Compound, System, Method, Remark, Result
reaction NH3* → NH2* + H* on Ru(0001) precovered with 1.3 chd per nm², "1.59 nm² cell, chd: 1,3-cyclohexadiene", rev-vdW-DF2, the search may have missed a lower arrangement of the layer, "N-H bond length in the transition state (breaking bond) 1.54 angstrom; abs(ν_imag) at the TS, rigid slab 1142 cm-1; q_Bader(ads) at the TS -0.28 e; ZPE correction to Ea,fwd -0.25 eV"
hydroxylated α-cristobalite SiO2(101) with 4.9 single silanols per nm², "reaction O-SiMe2(NMe2)* + NH2 → O-SiMe2(NMeCH2)* + NH3 (hydrogen abstraction by a radical; following O-H* + SiMe2(NMe2)2 → O-SiMe2(NMe2)* + HNMe2; the grafted Si is bonded to one O of the surface), 1.63 nm² cell", rev-vdW-DF2//r2SCAN+rVV10, not checked against measurements; depends on whether the radical takes a hydrogen bond, Ea (relative to the adsorbed state) -0.03 eV; transition-state energy relative to the separated reactants -0.19 eV; reverse barrier height with respect to the products in their adsorbed state 0.66 eV; overall energy barrier including desorption (largest rise from any state to a later one) 0.17 eV